First-principles data

tetragonal Al2 Ga1 N5 Sc2 (space group I-4m2, #119) | r²SCAN | average volume per atom 12.2 Å^3/atom
trigonal ordered Si0.5Ge0.5 (space group P-3m1, #164) | vdW-DF-cx | average volume per atom 22.0 Å^3/atom
cubic Nb3 V1 (space group Fm-3m, #225) | PBEsol+SOC | average volume per atom 16.4 Å^3/atom
InGa2P3 (space group P3m1), +1.6% biaxial strain in the (0001) plane | PET-MAD-S 1.6+D3(BJ) (machine-learned potential) | average volume per atom 22.2 Å^3/atom